DFT results

| compound | space group | system | method | result | lab value |
|---|---|---|---|---|---|
| Pb₄CdSTe₄ | R3m | - | DFT-LDA | reciprocal of the direction-averaged inverse hole effective mass 0.173 m_0 | - |
| SrPdBr₆ | R3̄m | - | PBEsol+DMFT | largest long-lived d-shell local moment in the paramagnetic state 0.039 Bohr magnetons; max. d-shell μ_inst 0.992 Bohr magnetons | - |
| YScCu | I4mm | - | r²SCAN | density of states N(E) averaged over approximately EF ± 0.2 eV 1.108 states/eV per atom; average Fermi velocity 2.100 10⁵ m/s; isotropically averaged Drude plasma energy 2.785 eV; unscreened plasma energy in the basal plane 3.006 eV; Drude plasma frequency for light polarized along c 2.279 eV; orientation-averaged ρλ product 17.89 10⁻¹⁶ Ω m² | - |
| AlN | Fm-3m | -1.5% biaxial strain in the (111) plane | r2SCANh | calculated bandgap energy 6.33 eV | unstrained AlN (2H, P63mc): band gap = 6.2 eV (direct) |